Relaxed structures from a DFT study of these cases:
- C on O's site with added F near the interface of amorphous HfO2 on amorphous InGaZnO4
- C on O's site near the interface of amorphous HfO2 on amorphous InGaZnO4

They can include metastable forms and reference structures, such as a clean host or a free molecule. Learned potentials proposed many of the starting structures, and made any amorphous part.

A periodic cell (CGa20Hf40In20O159Zn20, charge +4), relaxed in r2SCAN:
260
Lattice="11 0 0 0 11 0 0 0 26.3517" pbc="T T T"
O 7.896 1.051 0.055
O 6.058 8.411 0.085
In 1.731 9.34 0.236
O 5.221 0.104 0.428
O 4.402 5.689 0.424
Ga 0.85 4.385 0.689
O 3.437 8.275 0.663
O 10.305 5.576 0.762
In 9.537 2.163 0.899
Zn 5.25 2.034 0.998
O 0.212 7.938 1.164
O 7.62 9.78 1.529
Zn 6.974 7.516 1.566
O 7.145 5.437 1.736
In 4.878 9.6 1.787
In 1.886 1.075 1.857
In 9.693 9.543 1.886
O 0.774 10.278 1.872
O 0.779 2.886 1.957
O 1.801 5.438 1.961
Zn 7.294 0.603 2.083
Ga 8.997 5.522 2.138
In 3.647 6.597 2.137
O 3.656 2.219 2.158
O 6.622 2.411 2.389
O 8.731 7.433 2.368
O 9.295 0.835 2.613
O 9.213 3.682 2.59
Ga 0.691 6.852 2.585
O 5.327 7.769 2.747
O 3.253 10.549 2.712
Zn 2.891 3.822 2.829
Zn 6.177 4.187 2.945
O 2.077 7.827 3.268
O 5.83 10.887 3.395
O 4.482 4.889 3.469
Ga 1.782 9.684 3.538
O 10.433 5.954 3.629
Zn 4.272 1.052 3.666
In 0.069 3.87 3.725
Zn 8.19 2.485 3.871
O 10.298 9.247 3.944
O 1.257 0.65 4.053
In 10.225 0.343 4.524
O 1.934 4.056 4.536
In 9.099 7.576 4.577
In 5.832 7.262 4.671
Ga 6.816 10.417 4.834
O 7.51 6.033 4.889
O 6.799 3.292 5.043
O 7.296 8.703 4.969
O 10.142 2.663 5.105
O 8.181 0.685 5.168
O 3.919 6.71 5.225
O 2.514 9.632 5.295
O 3.78 1.944 5.367
In 3.643 4.637 5.506
In 2.117 0.651 6.01
Zn 5.508 2.162 6.072
Ga 7.216 4.705 6.132
Ga 3.097 8.096 6.061
O 5.933 0.127 6.331
O 0.105 10.619 6.373
O 9.846 7.49 6.565
Ga 10.632 3.144 6.82
O 4.803 8.533 6.813
Zn 0.314 8.735 6.822
O 5.554 5.069 6.927
Ga 7.77 0.991 7.002
O 1.819 7.574 7.235
O 1.024 1.972 7.383
O 0.042 4.817 7.497
Ga 4.834 10.217 7.518
O 9.245 2.148 7.596
O 3.093 4.501 7.554
O 8.382 4.802 7.553
Zn 5.649 7.017 7.621
O 6.573 2.246 7.735
Ga 9.665 6.126 7.745
O 3.119 10.845 7.815
O 8.461 10.523 7.87
Zn 1.685 5.816 7.97
In 10.419 0.345 8.174
Zn 2.292 2.932 8.411
Ga 4.806 4.506 8.646
O 7.294 7.273 8.596
O 0.54 9.539 8.889
In 8.107 3.273 9.065
O 5.742 10.415 9.11
O 4.162 2.789 9.205
O 4.627 6.361 9.184
In 7.566 9.222 9.17
Ga 2.28 10.094 9.324
Zn 5.66 1.392 9.381
O 10.146 6.739 9.512
O 6.349 4.428 9.894
O 2.063 5.97 9.945
O 9.914 1.094 9.967
O 3.572 8.972 10.024
Ga 10.742 8.458 10.207
O 1.454 3.082 10.293
O 7.264 1.836 10.38
In 6.451 6.508 10.446
Ga 3.361 7.178 10.364
O 2.062 0.513 10.476
O 9.137 9.319 10.67
O 9.217 3.864 10.799
Zn 0.445 1.5 10.914
Ga 9.678 5.627 10.963
O 6.459 8.682 10.998
Ga 4.971 9.917 11.046
In 3.349 2.14 11.051
Ga 1.616 4.698 11.16
O 4.872 0.799 11.259
In 8.561 0.547 11.416
O 1.116 8.261 11.364
Zn 6.663 3.156 11.691
O 8.198 6.439 11.684
O 4.518 6.691 11.813
O 3.097 3.994 12.119
O 0.136 5.276 12.082
In 8.19 8.525 12.539
C 2.098 0.463 12.639
O 10.411 1.079 12.613
O 4.385 9.431 12.736
In 9.729 3.062 12.825
Ga 4.323 5.156 12.796
O 1.857 10.379 12.87
O 7.825 2.171 12.995
O 5.949 4.341 13.009
O 7.733 10.561 13.042
Ga 0.897 8.245 13.178
Zn 5.295 7.906 13.385
O 10.142 8.739 13.41
Zn 7.505 5.646 13.601
O 1.77 6.613 13.62
O 0.775 3.287 13.89
O 9.325 4.744 13.923
O 7.023 7.483 13.863
Zn 10.092 10.56 13.989
Hf 0.418 5.24 14.27
Zn 4.269 10.145 14.442
Hf 7.361 0.998 14.609
O 4.172 5.636 14.588
Hf 1.847 1.81 14.897
O 1.647 8.725 14.89
O 0.466 0.13 15.339
O 5.781 2.205 15.33
O 3.22 0.393 15.369
Hf 2.882 7.144 15.381
O 4.547 8.338 15.366
Hf 5.239 4.132 15.524
O 7.034 5.016 15.492
O 8.806 10.969 15.477
O 8.762 2.523 15.583
O 5.94 10.704 15.577
O 3.232 3.004 15.803
O 10.255 6 15.784
O 1.728 5.432 15.952
Hf 8.87 4.49 16.118
O 0.776 2.252 16.436
Hf 9.987 1.217 16.582
Hf 0.962 9.592 16.74
Hf 4.665 1.085 16.77
O 7.496 7.743 16.948
Hf 5.962 9.035 16.896
O 2.22 7.804 17.209
O 10.59 8.149 17.216
O 5.245 4.434 17.447
O 10.799 4.252 17.483
Hf 0.476 6.317 17.462
Hf 1.915 3.464 17.625
O 10.259 10.581 17.778
O 8.152 4.734 17.915
O 5.047 7.595 18.003
O 4.694 10.281 18.02
O 6.055 1.609 18.088
O 2.061 10.406 18.145
O 3.495 2.183 18.221
Hf 6.663 6.139 18.231
Hf 8.863 8.674 18.243
O 9.353 1.941 18.347
O 7.341 10.027 18.331
O 2.03 5.247 18.625
Hf 3.398 8.599 18.994
O 1.077 2.343 19.051
Hf 5.258 3.277 19.259
Hf 9.971 3.731 19.311
O 10.528 6.085 19.296
O 8.041 7.173 19.354
Hf 9.838 0.426 19.708
Hf 2.564 0.892 19.715
O 1.568 7.884 19.727
Hf 6.355 0.362 19.785
O 5.779 5.331 19.793
O 9.901 9.161 19.943
O 6.843 2.537 20.291
O 4.588 1.331 20.353
O 8.618 4.666 20.432
Hf 1.356 5.885 20.448
O 3.1 10.011 20.488
O 0.625 0.17 20.61
O 4.177 7.648 20.616
O 8.152 0.124 20.745
O 9.782 2.186 20.808
O 4.09 3.854 20.789
O 0.362 4.19 20.861
Hf 9.217 6.524 20.974
Hf 0.674 9.149 21.131
O 6.016 9.952 21.382
O 2.324 1.979 21.458
Hf 4.641 5.768 21.609
O 0.091 7.072 21.758
Hf 0.452 2.345 21.924
Hf 7.598 3.616 21.85
O 8.009 7.813 21.916
O 2.527 5.995 22.03
Hf 4.186 9.247 22.218
O 6.493 5.253 22.282
Hf 4.157 2.372 22.353
Hf 7.915 9.774 22.373
O 2.086 8.744 22.554
O 10.096 9.599 22.551
O 4.062 0.24 22.816
O 8.893 5.479 22.81
O 6.185 2.484 22.919
O 5.079 7.414 23.052
O 4.145 4.329 23.205
O 8.755 2.876 23.346
O 0.595 0.86 23.455
Hf 1.54 7.028 23.506
O 0.457 3.455 23.572
Hf 7.233 6.74 23.574
O 8.517 0.109 23.98
O 7.218 8.801 24.073
O 3.296 2.148 24.311
Hf 9.69 4.433 24.433
Hf 10.389 10.468 24.398
O 6.133 0.334 24.544
O 3.957 9.273 24.481
Hf 7.304 2.028 24.622
O 0.082 6.059 24.559
O 2.94 6.368 24.727
Hf 4.139 0.246 24.851
O 5.89 5.869 24.884
O 0.627 8.651 24.884
Hf 1.219 2.069 25.016
Hf 3.985 4.349 25.174
O 8.513 6.397 25.186
Hf 4.58 7.445 25.302
O 5.569 3.09 25.74
O 8.212 3.654 25.674
Hf 7.265 10.046 25.774
O 10.819 0.789 25.942
O 10.738 3.307 25.927
Hf 10.165 7.306 25.858
O 9.3 9.262 25.902
O 2.243 3.724 26.005
O 2.393 0.396 26.092
Zn 6.754 4.815 26.296

A periodic cell (CGa20Hf40In20O159Zn20, charge +4), relaxed in r2SCAN:
260
Lattice="11 0 0 0 11 0 0 0 26.3517" pbc="T T T"
O 7.878 1.075 0.069
O 6.038 8.441 0.096
In 1.697 9.365 0.258
O 4.376 5.721 0.436
O 5.189 0.132 0.458
Ga 0.819 4.413 0.702
O 3.413 8.308 0.677
O 10.28 5.609 0.776
In 9.507 2.186 0.931
Zn 5.23 2.063 1.02
O 0.185 7.97 1.18
O 7.601 9.816 1.547
Zn 6.959 7.562 1.583
O 7.132 5.484 1.74
In 4.831 9.641 1.819
In 1.856 1.103 1.895
In 9.671 9.589 1.921
O 0.737 10.314 1.886
O 0.755 2.917 1.972
O 1.782 5.476 1.959
Zn 7.263 0.628 2.128
In 3.621 6.64 2.148
O 3.635 2.24 2.18
Ga 8.979 5.564 2.163
O 6.608 2.447 2.396
O 8.719 7.488 2.389
O 9.195 3.72 2.595
Ga 0.671 6.88 2.599
O 9.254 0.873 2.671
O 5.306 7.812 2.75
Zn 2.882 3.86 2.819
O 3.206 10.569 2.769
Zn 6.173 4.228 2.959
O 2.043 7.87 3.288
O 5.804 10.914 3.447
O 4.471 4.944 3.468
O 10.41 5.986 3.641
Ga 1.697 9.721 3.579
Zn 4.232 1.071 3.701
In 0.052 3.897 3.746
Zn 8.181 2.527 3.894
O 10.306 9.302 3.991
O 1.195 0.689 4.08
O 1.932 4.103 4.518
In 10.181 0.389 4.62
In 9.079 7.625 4.588
In 5.809 7.305 4.67
O 7.487 6.069 4.797
Ga 6.765 10.453 4.911
O 6.758 3.336 5.041
O 7.263 8.739 5.028
O 10.062 2.712 5.107
O 8.141 0.704 5.246
O 3.89 6.797 5.223
O 3.764 1.933 5.401
O 2.387 9.682 5.362
In 3.633 4.712 5.489
In 2.052 0.713 6.044
Zn 5.5 2.182 6.076
Ga 7.176 4.789 6.08
Ga 3.042 8.151 6.083
O 5.915 0.152 6.428
O 0.021 10.764 6.536
O 9.807 7.589 6.573
Ga 10.59 3.194 6.818
Zn 0.266 8.855 6.843
O 5.533 5.178 6.899
O 4.706 8.622 6.883
Ga 7.81 1.038 7.08
O 1.758 7.622 7.243
O 1.077 2.152 7.266
O 0.03 4.894 7.398
O 3.112 4.554 7.524
O 8.353 4.91 7.471
Ga 4.778 10.292 7.608
O 9.222 2.232 7.664
O 6.549 2.29 7.748
Ga 9.681 6.176 7.699
Zn 5.567 7.098 7.654
Zn 1.669 5.842 7.927
O 3.065 10.953 7.952
O 8.49 10.648 8.074
Zn 2.351 2.957 8.371
In 10.464 0.482 8.471
Ga 4.746 4.585 8.64
O 7.206 7.357 8.641
O 0.564 9.491 8.93
In 7.954 3.438 9
O 4.559 6.428 9.224
In 7.561 9.268 9.226
O 5.699 10.5 9.206
O 4.14 2.828 9.252
Ga 2.273 9.994 9.333
Zn 5.695 1.491 9.402
O 10.139 6.745 9.488
O 6.279 4.473 9.825
O 2.083 5.896 9.872
O 3.625 8.996 10.053
O 1.508 3.067 10.239
Ga 10.827 8.361 10.201
Zn 10.754 2.229 10.322
O 9.525 3.831 10.306
O 7.448 1.784 10.367
In 6.364 6.533 10.454
Ga 3.226 7.218 10.45
O 9.245 9.308 10.71
O 2.131 0.267 10.825
Ga 9.696 5.535 10.885
In 3.302 2.229 11.147
Ga 1.584 4.703 11.125
O 6.503 8.784 11.081
Ga 4.997 10.029 11.069
O 4.986 1.028 11.338
O 1.299 8.027 11.261
In 8.673 0.463 11.464
O 8.172 6.294 11.579
Zn 6.415 2.699 11.833
O 4.483 6.745 11.858
C 1.761 0.167 12.082
O 10.371 1.46 12.099
O 0.118 5.274 12.061
O 3.011 4.077 12.171
In 8.289 8.339 12.474
O 1.025 10.301 12.547
O 2.241 1.14 12.823
Ga 4.316 5.173 12.801
O 4.358 9.594 12.756
O 5.874 4.201 12.935
O 7.697 1.923 13.079
Ga 1.042 8.33 13.084
O 8.128 10.382 13.212
In 9.615 2.837 13.349
Zn 5.324 8.065 13.374
Zn 7.409 5.519 13.514
O 10.22 8.324 13.463
O 1.803 6.631 13.63
O 6.996 7.382 13.742
O 9.255 4.764 13.881
O 0.65 3.326 14.14
Hf 0.349 5.314 14.216
Zn 9.84 9.982 14.368
Zn 3.687 9.945 14.474
O 4.185 5.563 14.617
Hf 7.269 0.793 14.72
O 1.866 8.825 14.779
Hf 1.821 1.725 14.882
O 0.256 0.013 15.279
O 4.568 8.276 15.334
O 5.798 2.127 15.387
O 7.028 4.903 15.429
Hf 2.905 7.064 15.359
O 8.865 2.473 15.469
Hf 5.237 4.059 15.535
O 5.798 10.641 15.584
O 2.973 0.211 15.681
O 3.244 2.872 15.754
O 10.206 6.003 15.789
O 8.629 10.84 15.777
O 1.688 5.439 15.938
Hf 8.878 4.484 16.118
O 0.794 2.046 16.518
Hf 9.958 1.155 16.645
Hf 1.053 9.635 16.737
Hf 4.603 1.039 16.777
O 7.48 7.745 16.936
Hf 5.919 9.006 16.902
O 10.618 8.197 17.149
O 2.214 7.82 17.162
O 10.774 4.203 17.445
O 5.225 4.399 17.448
Hf 0.469 6.33 17.44
Hf 1.852 3.412 17.625
O 8.119 4.743 17.878
O 10.317 10.581 17.86
O 5.017 7.559 18.001
O 5.98 1.564 18.112
O 4.669 10.231 18.065
O 3.436 2.163 18.24
Hf 8.862 8.69 18.223
O 2.037 10.375 18.246
Hf 6.642 6.141 18.258
O 9.306 1.939 18.366
O 7.321 10.007 18.368
O 1.991 5.22 18.607
Hf 3.388 8.6 19.021
O 1.022 2.375 19.104
Hf 5.218 3.258 19.271
Hf 9.974 3.73 19.32
O 10.512 6.071 19.263
O 8.034 7.18 19.339
Hf 9.815 0.429 19.749
O 1.553 7.871 19.717
Hf 6.324 0.342 19.807
Hf 2.538 0.888 19.766
O 5.754 5.322 19.801
O 9.875 9.137 19.954
O 6.813 2.533 20.29
O 4.553 1.328 20.379
O 8.593 4.67 20.409
Hf 1.343 5.881 20.438
O 3.081 10.007 20.529
O 0.598 0.174 20.65
O 4.166 7.646 20.631
O 8.124 0.125 20.768
O 9.751 2.202 20.829
O 4.064 3.854 20.805
O 0.322 4.213 20.887
Hf 9.2 6.529 20.967
Hf 0.652 9.139 21.134
O 5.99 9.95 21.407
O 2.295 1.995 21.491
Hf 4.621 5.768 21.625
O 0.072 7.072 21.744
Hf 7.587 3.615 21.847
O 7.989 7.811 21.916
Hf 0.422 2.363 21.954
O 2.503 5.993 22.03
Hf 4.164 9.256 22.25
O 6.476 5.252 22.287
Hf 4.137 2.381 22.379
Hf 7.899 9.77 22.389
O 2.059 8.74 22.565
O 10.078 9.604 22.561
O 4.04 0.252 22.841
O 8.877 5.478 22.799
O 6.17 2.494 22.924
O 5.059 7.419 23.067
O 4.127 4.34 23.223
O 8.738 2.886 23.355
O 0.567 0.881 23.477
Hf 1.52 7.025 23.513
O 0.44 3.476 23.594
Hf 7.213 6.745 23.578
O 8.492 0.115 23.991
O 7.197 8.807 24.083
O 3.273 2.161 24.334
Hf 9.664 4.454 24.443
Hf 10.366 10.482 24.413
O 3.937 9.287 24.494
O 6.106 0.355 24.572
Hf 7.284 2.048 24.637
O 0.061 6.076 24.571
O 2.924 6.384 24.733
Hf 4.113 0.263 24.878
O 5.872 5.886 24.898
O 0.604 8.668 24.898
Hf 1.192 2.085 25.044
Hf 3.962 4.37 25.193
O 8.502 6.41 25.177
Hf 4.566 7.463 25.32
O 8.182 3.68 25.674
O 5.545 3.113 25.757
Hf 7.248 10.067 25.792
O 10.707 3.327 25.945
Hf 10.144 7.332 25.87
O 9.274 9.28 25.913
O 10.789 0.804 25.959
O 2.217 3.746 26.022
O 2.367 0.417 26.118
Zn 6.738 4.84 26.313

A periodic cell (CGa20Hf40In20O159Zn20, charge +3, net moment 1 μB), relaxed in r2SCAN:
260
Lattice="11 0 0 0 11 0 0 0 26.3517" pbc="T T T"
O 7.909 1.036 0.058
O 6.067 8.4 0.082
In 1.729 9.324 0.248
O 5.209 0.098 0.45
O 4.399 5.687 0.425
Ga 0.843 4.368 0.705
O 3.443 8.267 0.668
O 10.299 5.56 0.762
In 9.533 2.155 0.927
Zn 5.244 2.031 1.022
O 0.226 7.921 1.16
O 7.615 9.783 1.536
Zn 6.979 7.519 1.58
O 7.157 5.444 1.736
In 4.857 9.604 1.813
In 1.871 1.064 1.888
In 9.691 9.551 1.897
O 0.757 10.276 1.865
O 0.761 2.876 1.975
O 1.807 5.43 1.955
Zn 7.281 0.599 2.107
O 3.649 2.195 2.178
Ga 9.004 5.519 2.155
In 3.651 6.596 2.154
O 8.755 7.452 2.349
O 6.64 2.424 2.37
O 9.278 0.826 2.643
O 9.216 3.676 2.612
Ga 0.697 6.836 2.586
O 5.336 7.781 2.747
Zn 2.896 3.812 2.832
O 3.221 10.519 2.756
Zn 6.189 4.2 2.97
O 2.066 7.828 3.268
O 4.473 4.908 3.447
O 5.821 10.893 3.432
O 10.43 5.945 3.623
Ga 1.709 9.673 3.571
Zn 4.228 1.016 3.705
In 0.067 3.855 3.772
Zn 8.177 2.492 3.894
O 10.346 9.26 3.954
O 1.225 0.657 4.069
O 1.952 4.048 4.534
In 10.2 0.357 4.574
In 9.105 7.591 4.56
In 5.827 7.326 4.692
O 7.492 6.058 4.769
Ga 6.799 10.449 4.892
O 6.746 3.322 5.01
O 7.317 8.74 4.989
O 8.167 0.713 5.23
O 10.108 2.66 5.151
O 3.9 6.774 5.203
O 3.759 1.87 5.404
O 2.404 9.631 5.353
In 3.656 4.696 5.492
In 2.071 0.663 6.05
Ga 7.178 4.777 6.049
Zn 5.492 2.171 6.074
Ga 3.085 8.124 6.099
O 5.95 0.138 6.412
O 0.054 10.671 6.44
O 9.856 7.521 6.529
Zn 0.315 8.772 6.793
Ga 10.586 3.144 6.876
O 5.543 5.152 6.897
O 4.768 8.603 6.852
Ga 7.8 0.997 7.082
O 1.816 7.601 7.283
O 1.002 1.986 7.442
O 0.086 4.848 7.364
O 8.408 4.837 7.397
O 3.107 4.494 7.531
Ga 4.828 10.268 7.61
O 9.263 2.135 7.748
O 6.564 2.275 7.73
Ga 9.723 6.119 7.677
Zn 5.62 7.074 7.652
O 3.104 10.919 7.937
Zn 1.695 5.814 7.952
O 8.499 10.569 8.008
In 10.463 0.381 8.315
Zn 2.334 2.917 8.406
Ga 4.737 4.572 8.646
O 7.252 7.315 8.649
O 0.592 9.535 8.891
In 7.929 3.44 8.984
O 4.572 6.43 9.201
O 5.753 10.494 9.202
O 4.137 2.804 9.269
In 7.601 9.232 9.253
Ga 2.312 9.979 9.334
Zn 5.702 1.487 9.418
O 10.225 6.768 9.425
O 6.267 4.478 9.822
O 2.122 5.889 9.89
O 3.676 8.993 10.037
O 9.592 4.003 10.063
Ga 10.861 8.393 10.171
O 10.325 0.779 10.31
O 1.507 3.067 10.294
O 7.424 1.863 10.389
Ga 3.269 7.219 10.441
In 6.383 6.522 10.463
Zn 10.684 2.569 10.74
O 9.246 9.171 10.706
O 2.143 0.235 10.833
Ga 9.739 5.615 10.843
O 6.516 8.766 11.104
Ga 5.025 10.018 11.079
In 3.307 2.201 11.168
Ga 1.642 4.721 11.164
O 1.354 8.076 11.227
O 4.98 0.99 11.349
In 8.652 0.5 11.488
O 8.201 6.263 11.593
Zn 6.394 2.695 11.874
O 4.52 6.726 11.854
O 0.132 5.288 12.046
C 1.667 0.169 12.051
O 3.058 4.061 12.192
In 8.343 8.312 12.483
O 0.855 10.346 12.478
O 2.13 1.14 12.815
Ga 4.353 5.171 12.817
O 4.368 9.553 12.759
O 5.902 4.19 13.01
O 7.612 1.819 13.085
Ga 1.076 8.31 13.056
In 9.746 2.716 13.218
O 8.274 10.359 13.227
Zn 5.383 8.054 13.369
Zn 7.498 5.492 13.526
O 10.276 8.217 13.5
O 1.849 6.616 13.594
O 7.046 7.356 13.755
O 9.303 4.649 13.909
O 0.791 3.385 14.215
Hf 0.354 5.32 14.207
Zn 9.893 9.893 14.401
Zn 3.735 9.94 14.474
O 4.218 5.563 14.634
O 1.908 8.829 14.74
Hf 7.333 0.801 14.774
Hf 1.864 1.733 14.894
Hf 2.938 7.067 15.332
O 4.614 8.275 15.344
O 0.301 10.979 15.278
O 5.845 2.124 15.416
O 8.864 2.377 15.465
Hf 5.287 4.056 15.525
O 7.081 4.908 15.469
O 5.84 10.641 15.613
O 3.018 0.195 15.689
O 3.307 2.847 15.785
O 10.21 5.96 15.812
O 8.678 10.746 15.806
O 1.709 5.491 15.926
Hf 8.926 4.401 16.095
O 0.835 2 16.531
Hf 9.996 1.09 16.631
Hf 1.115 9.623 16.733
Hf 4.64 1.04 16.774
O 7.517 7.72 16.93
Hf 5.959 8.986 16.908
O 10.669 8.182 17.123
O 2.274 7.834 17.151
O 10.83 4.165 17.447
O 5.284 4.373 17.448
Hf 0.5 6.311 17.424
Hf 1.877 3.371 17.654
O 8.194 4.675 17.889
O 10.381 10.549 17.877
O 5.066 7.53 18.005
O 6.021 1.539 18.118
O 4.729 10.204 18.109
Hf 6.697 6.094 18.227
Hf 8.908 8.663 18.204
O 2.093 10.363 18.248
O 3.479 2.14 18.26
O 9.345 1.902 18.351
O 7.376 9.981 18.371
O 2.031 5.195 18.599
Hf 3.434 8.573 19.012
O 1.062 2.329 19.121
Hf 5.263 3.235 19.268
Hf 9.961 3.712 19.294
O 10.54 6.05 19.251
O 8.078 7.146 19.316
Hf 9.843 0.405 19.745
O 1.588 7.843 19.704
Hf 6.348 0.299 19.796
Hf 2.579 0.855 19.773
O 5.797 5.303 19.787
O 9.909 9.094 19.949
O 6.852 2.511 20.29
O 4.591 1.294 20.39
O 8.612 4.658 20.414
Hf 1.368 5.853 20.423
O 3.098 9.97 20.538
O 4.199 7.617 20.63
O 0.623 0.148 20.652
O 8.151 0.091 20.764
O 9.766 2.183 20.817
O 4.105 3.827 20.8
O 0.338 4.189 20.864
Hf 9.231 6.511 20.954
Hf 0.692 9.11 21.12
O 6.017 9.914 21.405
O 2.327 1.971 21.494
Hf 4.653 5.74 21.612
O 0.105 7.044 21.736
Hf 7.621 3.587 21.848
Hf 0.449 2.346 21.932
O 8.008 7.778 21.904
O 2.532 5.959 22.015
Hf 4.193 9.222 22.25
O 6.502 5.218 22.284
Hf 4.17 2.351 22.375
Hf 7.929 9.738 22.38
O 2.087 8.704 22.564
O 10.106 9.57 22.551
O 4.067 0.219 22.838
O 8.906 5.449 22.796
O 6.201 2.464 22.923
O 5.087 7.384 23.064
O 4.153 4.308 23.217
O 8.767 2.854 23.359
O 0.586 0.855 23.46
Hf 1.545 6.988 23.5
O 0.467 3.449 23.579
Hf 7.24 6.71 23.572
O 8.519 0.08 23.981
O 7.231 8.772 24.075
O 3.302 2.129 24.328
Hf 9.689 4.425 24.444
Hf 10.395 10.449 24.401
O 3.966 9.253 24.49
O 6.134 0.32 24.566
Hf 7.311 2.014 24.635
O 0.087 6.044 24.564
O 2.949 6.346 24.72
Hf 4.139 0.229 24.875
O 5.902 5.849 24.893
O 0.628 8.634 24.887
Hf 1.216 2.05 25.028
Hf 3.984 4.334 25.187
O 8.528 6.372 25.171
Hf 4.592 7.423 25.317
O 8.207 3.644 25.677
O 5.567 3.077 25.752
Hf 7.272 10.029 25.783
O 10.816 0.77 25.944
O 10.734 3.288 25.934
Hf 10.171 7.296 25.864
O 9.301 9.246 25.908
O 2.24 3.707 26.017
O 2.39 0.38 26.103
Zn 6.755 4.798 26.314
